According to OFR2, AuNi2Ta2 in P4/mbm has a density of states within about 0.2 eV of the Fermi level of 0.885 states/eV per atom.